At the r²SCAN level, Zr2AuBe2 (P4/mbm) (remark: −2.87 eV and −2.87 eV on other faces) shows an E$_{ad}$ of F using r²SCAN of -3.142 eV.

At the r²SCAN level, the (10-10) facet of Zr$_4$SiC$_3$ (#194) shows an E$_{ad}$ of F using r²SCAN of -2.617 eV.

According to r²SCAN, the (010) facet of HfTi$_5$N$_5$ (#12) has an E$_{ad}$ of F using r²SCAN of -2.30 eV.

According to r²SCAN, the (100) facet of NbO (#221) has an E$_{ad}$ of F using r²SCAN of -2.384 eV.